We ran r2SCAN+rVV10 on amorphous Nb59Ga31La10 oxide (remark: a learned potential made the glass) and found that its mass per unit volume is 4.698 g cm⁻³, its Young modulus is 74.598 GPa, its cation coordination number (mean) is 5.427, its bond length (mean) is 2.019 Å and its per-atom formation energy is -2.725 eV/atom.

When amorphous Ga14Se64Te22 is calculated with r2SCAN+rVV10 (remark: a learned potential made the glass), the mass per unit volume is 4.820 g cm⁻³, the Young modulus is 19.956 GPa, the mean coordination number ⟨r⟩ is 2.450, the bond length (mean) is 2.484 Å and the per-atom formation energy is -0.146 eV/atom.

When melt-quenched amorphous Al21Si13.6Zr2.2O63.2 is calculated with r2SCAN+rVV10 (remark: a learned potential made the glass), the mass per unit volume is 2.973 g cm⁻³, the Young modulus is 113.189 GPa, the cation coordination number (mean) is 4.415, the bond length (mean) is 1.772 Å and the per-atom formation energy is -3.117 eV/atom.

When melt-quenched amorphous GeSiTeSe (atomic ratio Ge:Si:Te:Se = 5:15:45:35) is calculated with r2SCAN+rVV10 (remark: a learned potential made the glass; the alloy has partly unmixed), the volumetric mass density is 4.55 g cm⁻³.